Computed values

formula  symmetry  functional  calculated band gap Eg [eV]
CuGaAlPN4  Pc  DFT-HSE06  3.39
monoclinic AlO₅RuV  P2₁/c  r²SCAN+U  0.00